## Mg₄Cd₂Se₃Te₃ (space group P3m1)
MS-B86bl results
V/N: 31.3 Å³ per atom